Computed values

| compound | space group | method | result |
|---|---|---|---|
| WOF3 | P212121 | r²SCAN+U shifted to the HSE06 gap | n(0) 2.02; electronic contribution to the dielectric constant 4.07; real part of the complex refractive index at 589 nm 2.26; optical anisotropy Δn in the long-wavelength limit 0.299; birefringence (λ = 589 nm) 0.478; photon energy hν at the 1 per micron onset of direct absorption 2.03 eV |
| Rb2MnTe2 | Ibam, #72 | r²SCAN+rVV10 | bulk elastic modulus 19 GPa |